Simulation summary

* Sn<sub>2</sub>Zn<sub>2</sub>Mg<sub>2</sub>Sr (R-3m, No. 166): r2SCAN meta-GGA electrons per atom (filled shells, Zn 3d) 10, band centre from the Fermi level (filled shells, Zn 3d) -7.93 eV, electrons per atom (filled shells, Sn 5s) 1.7, band centre from the Fermi level (filled shells, Sn 5s) -7.68 eV, electrons per atom (filled shells, Sn 5p) 4.1, band centre from the Fermi level (filled shells, Sn 5p) -2.62 eV